Computed values

InGaZnO4 (amorphous, quench rate = 3 K/ps), In atom (bonded to 6 O; 3.89 Å from the defect) at interstitial H (charge -1; as H on metal; nearest metals Zn at 1.5 Å, Ga at 2.5 Å, Ga at 2.7 Å, In at 2.9 Å and Ga at 3.0 Å)
functional: HSE06 on r2SCAN geometries
remark: such values missed their lab check, which had only other elements; a learned potential made the glass; usually not the lowest form at this charge; includes a lasting rearrangement of the glass
C_Q(¹¹⁵In): 218 MHz